DFT results

Q: What does r2SCAN0 give for Lu2ZrO5 (space group Cmcm, orthorhombic)?
A: The net magnetization is 0.00 μ_B/atom.